- an interstitial O2 molecule in amorphous In2O3, charge 0, as a triplet O2 molecule, with O bonded to no metal, and O bonded to In at 2.54 Å: r2SCAN (remark: a learned potential made the glass) internuclear separation of the bonded O–O pair 1.216 Å, highest harmonic wavenumber of the defect with the host atoms frozen 1484 cm^-1, mean QTAIM charge of those O atoms -0.09 e
- an interstitial O2 molecule in amorphous In-Ga-Zn oxide (In:Ga:Zn = 1:3:6), charge -2, as a peroxide ion, with O bonded to Zn at 2.07 Å, Zn at 2.07 Å, Zn at 2.14 Å, and O bonded to Zn at 1.96 Å, Zn at 2.19 Å, In at 2.47 Å: r2SCAN (remark: a learned potential made the glass) internuclear separation of the bonded O–O pair 1.498 Å, highest harmonic wavenumber of the defect with the host atoms frozen 826 cm^-1, mean QTAIM charge of those O atoms -0.71 e
- interstitial O in amorphous InGaZnO4 of low density (5.24 g/cm³), charge 0, as a peroxide ion, with O bonded to Ga at 1.93 Å, In at 2.28 Å, and O bonded to Zn at 1.96 Å, In at 2.22 Å: r2SCAN (remark: a learned potential made the glass) internuclear separation of the bonded O–O pair 1.492 Å, highest harmonic wavenumber of the defect with the host atoms frozen 844 cm^-1, mean QTAIM charge of those O atoms -0.70 e
- an interstitial O2 molecule in amorphous Ga-Zn oxide (Ga:Zn = 2:1), charge 0, as a triplet O2 molecule, with O bonded to Zn at 2.44 Å, and O bonded to no metal: r2SCAN (remark: a learned potential made the glass) internuclear separation of the bonded O–O pair 1.210 Å, highest harmonic wavenumber of the defect with the host atoms frozen 1552 cm^-1, mean QTAIM charge of those O atoms -0.05 e
- interstitial O2 molecule in amorphous In-Ga-Zn oxide (In:Ga:Zn = 4:1:1), charge 0, as a triplet O2 molecule, with O bonded to no metal, and O bonded to In at 2.59 Å: r2SCAN (remark: a learned potential made the glass) internuclear separation of the bonded O–O pair 1.218 Å, highest harmonic wavenumber of the defect with the host atoms frozen 1473 cm^-1, mean QTAIM charge of those O atoms -0.08 e
- molecule of O2 occupying an interstice in an amorphous oxide of In and Ga in the atomic ratio 2:1, charge 0, as a triplet O2 molecule, with O bonded to Ga at 2.33 Å, and O bonded to In at 2.41 Å: r2SCAN (remark: a learned potential made the glass) internuclear separation of the bonded O–O pair 1.226 Å, highest harmonic wavenumber of the defect with the host atoms frozen 1423 cm^-1, mean QTAIM charge of those O atoms -0.11 e